Simulation summary

rock-salt NaCl in Fm-3m | r2SCAN+rVV10 | density 2.25 g/cm³ | energy above competing phases -508 meV/atom | cohesive energy 3.37 eV/atom; vs experiment: density = 2.17 g/cm³ (halite, from specific gravity), cohesive energy = 640 kJ/mol, or 3.32 eV per atom (enthalpy of atomization)
Rh2Al2Bi in P-3m1, No. 164 | r2SCAN+rVV10 | density 8.84 g/cm³ | energy above competing phases 500 meV/atom | cohesive energy 4.76 eV/atom | states at Fermi level 0.21 per eV per atom
Co3C2 in Immm, No. 71 | DFT (r2SCAN) | density 6.91 g/cm³ | energy above competing phases 421 meV/atom | cohesive energy 5.46 eV/atom | states at Fermi level 0.29 per eV per atom
SrPb(SeO4)2 in I-4, No. 82 | DFT (r2SCAN) | density 5.68 g/cm³ | energy above competing phases 10 meV/atom | cohesive energy 4.14 eV/atom
CoTi2Se4 in C2/m, No. 12 | DFT (r2SCAN) | density 5.88 g/cm³ | energy above competing phases 25 meV/atom | cohesive energy 4.55 eV/atom | states at Fermi level 0.46 per eV per atom
FeSc2TaS6 in C2/m, No. 12 | r2SCAN+rVV10 | density 4.14 g/cm³ | energy above competing phases 54 meV/atom | cohesive energy 5.55 eV/atom
Fe3VO7 in R3m, No. 160 | r2SCAN+U | density 4.03 g/cm³ | energy above competing phases 27 meV/atom
ScCr2N2 in R-3m, No. 166, spin polarisation off | DFT (r2SCAN) | density 5.84 g/cm³ | cohesive energy 4.94 eV/atom | states at Fermi level 0.835 per eV per atom
CoGaSb2 in Cmcm, No. 63 | r2SCAN+rVV10 | density 7.37 g/cm³ | energy above competing phases 392 meV/atom | cohesive energy 3.19 eV/atom | states at Fermi level 0.33 per eV per atom
Hg2AuInTe4 in I-42m, No. 121 | r2SCAN+rVV10 | density 7.52 g/cm³ | energy above competing phases 36 meV/atom | cohesive energy 2.45 eV/atom | states at Fermi level 0.00 per eV per atom
CoO2 in Fd-3m, No. 227 | r2SCAN+U | density 4.90 g/cm³ | energy above competing phases 241 meV/atom
Ca2NiP2 in C2/m, No. 12, spin polarisation off | r2SCAN+rVV10 | density 3.51 g/cm³ | cohesive energy 4.33 eV/atom | states at Fermi level 0.368 per eV per atom